Simulation summary

CHCC(ads) on Rh(100) by rev-vdW-DF2 (remark: this method missed its lab check) => formation energy (against CH4(g) and H2(g)) 3.79 eV
CH3O adsorbate on Ru(0001) with an existing adlayer of 1.9 C5H4Me per nm², 1.59 nm² surface supercell by RPBE//rev-vdW-DF2 (remark: the same calculation in rev-vdW-DF2 missed its lab check on clean surfaces) => formation energy (against CH4(g), H2O(g) and H2(g)) 1.33 eV
SiH3 adsorbed on Si-terminated IrSi(011) (axes b < a < c) precovered with 4.4 PF3 per nm², 1.57 nm² surface supercell by optB88-vdW//rev-vdW-DF2 (remark: the same calculation in rev-vdW-DF2 missed its lab check on clean surfaces; an adsorbed state may be short-lived) => formation energy (against SiH4(g) and H2(g)) -0.43 eV, change in adsorption energy from the clean surface (positive if weaker) 0.84 eV
Hf_Zn near the a-HfO2/a-InGaZn4O7 interface, a-HfO2, 0.2 Å from interface 1, 4-fold O-coordinated site, EF = VBM of a-InGaZn4O7, μ referenced to hcp Hf and hcp Zn by r2SCAN (remark: one site in one model; not checked against measurements) => formation energy (charge +2) -8.48 eV
atomically adsorbed hydrogen on the Si termination of tetragonal WSi2(112) after preadsorption of 7.2 Si atoms per nm², 1.24 nm² surface supercell by optB88-vdW//rev-vdW-DF2 (remark: the same calculation in rev-vdW-DF2 missed its lab check on clean surfaces; the surface itself rearranges; an adsorbed state may be short-lived) => formation energy (against H2(g)) -0.39 eV, change in adsorption energy from the clean surface (positive if weaker) 0.19 eV
CH3O adsorbed on the Ir(211) surface precovered with 9.1 × 10^14 CO/cm², 1.09 nm² surface supercell by r2SCAN+rVV10//rev-vdW-DF2 (remark: the same calculation in rev-vdW-DF2 missed its lab check on clean surfaces) => formation energy (against CH4(g), H2O(g) and H2(g)) 1.40 eV, change in adsorption energy from the clean surface (positive if weaker) 1.19 eV
C on Si's site near the interface of nitrided SiO2 on the polar faces of 4H-SiC, 3.2 Å into the 4H-SiC from interface 1, the Si face, (0001), of 4H-SiC against nitrided SiO2, at a site bonded to 4 C, Fermi level at the VBM of 4H-SiC, against graphite and Si by r2SCAN (remark: one site in one model; not checked against measurements) => formation energy (charge +1) 4.04 eV, formation energy (charge 0) 4.37 eV, formation energy (charge -1) 6.50 eV
atomic Al adsorbed on Mo(110) precovered with 14.3 Al per nm², 1.12 nm² cell by rev-vdW-DF2 (remark: this method missed its lab check on clean surfaces) => formation energy (against Al(s)) -0.01 eV, change in adsorption energy from the clean surface (positive if weaker) 0.52 eV
In_Hf near the a-HfO2/a-In3GaZn2O8 interface, 1.2 Å inside a-HfO2 from interface #2, 6 oxygen neighbours, Fermi level at the amorphous In3GaZn2O8 VBM, relative to bulk tetragonal In and hcp Hf by HISS (remark: one site in one model; a hybrid's energy for a metal is a doubtful reference; not checked against measurements) => formation energy (charge +1) 6.14 eV, formation energy (charge 0) 8.22 eV, formation energy (charge -1) 9.68 eV
interstitial iron near the Si(001)/SiO2 interface (model 2), 1.5 Å into the Si from interface 1, bonded to 4 O at charge +2, bonded to 6 Si at charge -2, Fermi level at the VBM of Si, against bcc Fe by HISS (remark: one site in one model; includes a wider rearrangement of the stack; its rebonding leaves an atom further out short of a bond; the defect moves or rebonds away from this site; a hybrid's energy for a metal is a doubtful reference; not checked against measurements) => formation energy (charge -2) 6.80 eV